compound, space group, system, method, remark, magnetic moment per atom [μB per atom]
Fe7Cu, Fm-3m, -, GGA-PBEsol, doubtful, 0.9
Cs2FeF6, "P-3m1, No. 164", spins antiparallel between neighbouring (10-10) planes, HSE12s, -, 0.1